[PBEsol] Cu2SnSiS4 in I-42m, no. 121, in the Cu2CoSiS4 lattice: calculated electronic band gap = 0.00 eV
[r2SCAN+D3(BJ)] lutetium orthoniobate (LuNbO4) in F-43m, no. 216: static dielectric constant κ = 3.8 [experiment: LuNbO4 (C2/c): static permittivity 17.4 (ceramic, microwave frequency (GHz))]
[WC] HfTiSn in I4mm: mean density of states in a window of roughly ±0.2 eV centred on E_F = 0.809 states/eV per atom, average Fermi velocity = 2.270 10⁵ m/s
[HSE06] pyrochlore LHO in Fd-3m, no. 227: calculated electronic band gap = 5.99 eV [experiment: La2Hf2O7 (Fd-3m): band gap 5.6 eV (film, photoconductivity)]